Computed values

formula; space group; experiment; method; formation enthalpy [eV per atom]
ilmenite-type CuVO3; No. 148; -; r2SCAN+rVV10; -1.97
NiPd3Si8; No. 221; -; PBEsol; -0.32
SrH4O2Cl2; No. 12; SrH4O2Cl2 (C2/c): formation enthalpy = -1436 kJ/mol (single crystal); MS0; -1.58
Mg5Li; No. 189; -; vdW-DF3-opt1; -0.03
zinc-blende boron monophosphide; -; formation enthalpy = -27.6 kcal/mol (cubic, 298 K); r2SCAN; -0.49
PtCu; No. 221; -; PBEsol; -0.09
ordered PbSe0.5Te0.5; No. 59; -; PET-OMAD-S (machine-learned potential); -0.44
Ba2RuSnO6; No. 123; -; LDA; -2.41